Simulation summary

We ran r2SCAN meta-GGA on ScZrPd [P4/nmm] and found that its bulk modulus B0 is 103 GPa.
We ran HSE06 hybrid DFT on monoclinic Tl2Ti2O5 [#12] and found that its calculated energy gap is 3.32 eV.
When Ni5Pt3 [P4/mmm] is calculated with r2SCAN meta-GGA, the maximum on-site magnetic moment is 0.93 Bohr magnetons, the magnetisation μ0M is 0.60 T, the unsigned degree of spin polarisation at EF is 72 % and the energy of the lowest non-ferromagnetic order relative to the ferromagnetic state is 72 meV per magnetic atom.
When monoclinic ZnGa2SnN4 [#7] is calculated with r2SCAN+rVV10, the bulk modulus B0 is 178 GPa.
When orthorhombic Ho5Ru2Te2 [#64] is calculated with r2SCAN+rVV10 (remark: 4f moments left out), the net magnetization is 0.00 μB per atom.
When monoclinic NaBi7Cu7TcO8Se8 [#6] is calculated with r2SCAN meta-GGA, the heat of formation is -0.75 eV atom⁻¹.
We ran r2SCAN, without spin-orbit coupling, averaged at 300 K on trigonal Mg3Be8Al6Ge2N16 [#164] and found that its mean hole effective mass mh* is 1.93 m₀.
We ran r2SCAN meta-GGA on tetragonal Ni3P [#87] and found that its net magnetization is 0.00 μB per atom.
When monoclinic Cs4Sc14S21 [#12] is calculated with r2SCAN+rVV10, the heat of formation is -2.14 eV atom⁻¹.
We ran DFT (PBEsol) on a (001)-oriented orthorhombic SrIrSi4 surface [#51] and found that its work function is 3.00 eV.
We ran r2SCAN+U on tetragonal Mg32BeV7O40 [#83] (remark: the magnetic order is undecided) and found that its maximum on-site magnetic moment is 2.23 Bohr magnetons, its magnetisation μ0M is 0.05 T and its energy of the lowest non-ferromagnetic order relative to the ferromagnetic state is -37 meV per magnetic atom.
We ran r2SCAN+U on tetragonal FeGaCrO4 [#91] and found that its net magnetization is 0.00 μB per atom.
When a (10-12)-oriented hexagonal YRh3 surface [#194] is calculated with r2SCAN meta-GGA, the work function is 3.80 eV.
When cubic Ac3O4 [#220] is calculated with r2SCAN meta-GGA, the net magnetization is 0.13 μB per atom.
When orthorhombic KTa3O8 [#63] is calculated with r2SCAN meta-GGA, the calculated smallest direct gap is 3.75 eV.
We ran r2SCAN meta-GGA on trigonal ScH2Cl [#164] and found that its atomic volume is 12.4 Å^3/atom.